Task: estimate the rev-vdW-DF2 result for the reaction WHBr* → WH* + Br* on W(110).
Answer: transition-state W–Br bond length for the bond being broken 2.98 Å, transition-state imaginary-mode wavenumber with immobile slab atoms, sign dropped 34 cm^-1, transition-state net Bader charge of the adsorbate -0.75 e and zero-point vibrational energy correction to the forward reaction barrier -0.02 eV